Simulation summary

Crystal & Symmetry & Theory & Result \\
\hline
CGeSn$_4$ & Imm2 & GGA-PBEsol & density ρ 6.030 g/cc; mean nearest-neighbour (NN) spacing 2.482 angstrom; a 4.021 angstrom; unit cell dimension b 4.201 angstrom; lattice parameter c 18.24 angstrom; mean first-shell distance ⟨R⟩ for the Sn site 2.625 angstrom \\
Cd$_2$SSe & F$\bar{4}$3m & GGA-PBE & density ρ 4.996 g/cc; mean nearest-neighbour (NN) spacing 2.605 angstrom; a 12.13 angstrom \\
CdGePSb & R3m & GGA-PBEsol & density ρ 5.243 g/cc; mean nearest-neighbour (NN) spacing 2.532 angstrom; a 4.147 angstrom; lattice parameter c 21.54 angstrom; average nearest-neighbor distance at the 4-coordinate Sb site 2.716 angstrom \\
CsSe$_6$W$_2$ & Fd$\bar{3}$m & GGA-PBE & density ρ 5.537 g/cc; mean nearest-neighbour (NN) spacing 2.684 angstrom; a 13.27 angstrom; average nearest-neighbor distance at the 2-coordinate Se site 2.508 angstrom \\